{"formula": "NbIn₂O₃", "sg": "P6/mmm", "xc": "r2SCAN meta-GGA", "theoretical density [g/cm³]": 4.84, "energy above the lowest-energy combination of other phases [meV per atom]": 210, "cohesion energy [eV atom⁻¹]": 5.04, "DOS at the Fermi level [per eV per atom]": 0.16}
{"formula": "Ti3CTe", "sg": "Imma", "xc": "r2SCAN+rVV10", "theoretical density [g/cm³]": 6.25, "energy above the lowest-energy combination of other phases [meV per atom]": 144, "cohesion energy [eV atom⁻¹]": 5.67, "DOS at the Fermi level [per eV per atom]": 0.43}
{"formula": "Ni₂La₅As", "sg": "P2₁/c", "xc": "r2SCAN meta-GGA", "theoretical density [g/cm³]": 6.77, "energy above the lowest-energy combination of other phases [meV per atom]": 39, "cohesion energy [eV atom⁻¹]": 4.56, "DOS at the Fermi level [per eV per atom]": 0.83}
{"formula": "ZrSbAs", "sg": "Pnnm", "xc": "r2SCAN meta-GGA", "theoretical density [g/cm³]": 7.26, "energy above the lowest-energy combination of other phases [meV per atom]": 67, "cohesion energy [eV atom⁻¹]": 4.52, "DOS at the Fermi level [per eV per atom]": 0.20}
{"formula": "YNi2Au3", "sg": "C2221", "xc": "r2SCAN meta-GGA", "theoretical density [g/cm³]": 13.35, "cohesion energy [eV atom⁻¹]": 4.43, "DOS at the Fermi level [per eV per atom]": 0.289}
{"formula": "TcPtO₄", "sg": "I4₁md", "xc": "r2SCAN meta-GGA", "theoretical density [g/cm³]": 8.98, "energy above the lowest-energy combination of other phases [meV per atom]": 15, "cohesion energy [eV atom⁻¹]": 4.99}
{"formula": "IrNi₂Fe₂", "sg": "P4̄m2", "xc": "r2SCAN meta-GGA", "theoretical density [g/cm³]": 11.71, "energy above the lowest-energy combination of other phases [meV per atom]": 62, "cohesion energy [eV atom⁻¹]": 5.25, "DOS at the Fermi level [per eV per atom]": 0.64}
{"formula": "SnTeO₄", "sg": "Cmcm", "xc": "r2SCAN+rVV10", "theoretical density [g/cm³]": 6.48, "energy above the lowest-energy combination of other phases [meV per atom]": 115, "cohesion energy [eV atom⁻¹]": 4.32}
{"formula": "Sn₂CdAs₂", "sg": "F222", "xc": "r2SCAN+rVV10", "theoretical density [g/cm³]": 5.66, "energy above the lowest-energy combination of other phases [meV per atom]": 28, "cohesion energy [eV atom⁻¹]": 2.99, "DOS at the Fermi level [per eV per atom]": 0.01}
{"formula": "Au₃YP₂", "sg": "C2/m", "xc": "r2SCAN+rVV10", "theoretical density [g/cm³]": 8.98, "cohesion energy [eV atom⁻¹]": 4.26, "DOS at the Fermi level [per eV per atom]": 0.102}
{"formula": "TiMnTe₂", "sg": "Pc", "xc": "r2SCAN+rVV10", "theoretical density [g/cm³]": 5.62, "cohesion energy [eV atom⁻¹]": 3.88}
{"formula": "TiAgIO₆", "sg": "P312", "xc": "r2SCAN+rVV10", "theoretical density [g/cm³]": 5.44, "energy above the lowest-energy combination of other phases [meV per atom]": 53, "cohesion energy [eV atom⁻¹]": 4.24}